Calculated properties

With r2SCAN-D4/SMD//B3LYP-D4, we obtain for the aqueous cleavage of the Si-N bond of Si(NH2)(OH)2-NH2 (a cluster model of silicon nitride) by HO2⁻ (keeping its O-O bond) (3 further explicit waters, etchant at 1 mol/L, a second alternative to the lowest path found, associative path) (remark: this method missed its lab check; ωB97M-V's Si-N barriers are far below those from measured etch rates) a Gibbs free energy barrier at 25 °C (largest rise from the reactants or any preceding minimum) of 36.7 kJ mol⁻¹. With ωB97M-V/C-PCM//B3LYP-D4, we obtain for the aqueous cleavage of the Si-C bond of Si(CH3)(OH)2-CH3 (a cluster model of a low-k organosilicate) by HF (3 further explicit waters, etchant at 1 mol/L, a second alternative to the lowest path found, direct path with no adduct) (remark: this method missed its lab check) a Gibbs free energy barrier at 25 °C (largest rise from the reactants or any preceding minimum) of 179.6 kJ mol⁻¹. With LC-ωPBE-D3(BJ)/SMD//B3LYP-D4, we obtain for the Si-O bond of Si(OH)3-OC(O)CH3 (model cluster of deposited SiO2) cleaved in water by the OH⁻ ion (microsolvated by 3 extra waters, 1 mol/L etchant, associative route, not the most favorable path found) (remark: this method missed its lab check) a Gibbs free energy barrier at 25 °C (largest rise from the reactants or any preceding minimum) of 56.3 kJ mol⁻¹. With r2SCAN-D4/SMD//B3LYP-D4, we obtain for the aqueous SiH2(GeH3)-GeH3 + HF reaction (Si–Ge cleavage, SiGe cluster model) (microsolvated by 4 extra waters, 1 mol/L etchant, associative route) (remark: this method missed its lab check; a structure keeps a stray imaginary mode; ωB97M-V's barriers for Ge and SiGe are far above those from measured etch rates) a Gibbs free energy barrier at 25 °C (largest rise from the reactants or any preceding minimum) of 94.3 kJ mol⁻¹ and a log10 of the per-bond transition state theory rate in s⁻¹ at 25 °C in 1 M etchant of -3.7.